Simulation summary

At the DFT (r2SCAN) level, a single lutetium impurity atom in cubic AlTi3C4 (Pm-3m, no. 221) shows a heat of solution of Lu of -1.44 eV, a heat of solution of Lu at saturation of 0.71 eV and a change of volume by one atom of Lu of 8.2 Å³.